First-principles data

At the WC level, TaCoIrAl (space group #47) (constrained to the TaRuIrAl lattice) shows a calculated Eg of 0.00 eV.